MgCdZnO3 [P21/m], neutral F interstitial, 24-atom cell, from the pure elements | r2SCAN (remark: doubtful: the cell, or its vacuum, may be too small for this result) | formation energy 0.78 eV